Computed values

free-standing HfO2 slab (parent phase: antipolar orthorhombic Pbca, orientation: (001), cation layers: 4), indexing cell: 10.0 × 5.2 × 5.0 Å, adsorbates: none | r2SCAN+rVV10 (remark: the same calculation in HSE06 missed its lab check; the k-mesh can miss a band edge) | ionisation energy (from the bulk band edge, mean of both faces) 6.76 eV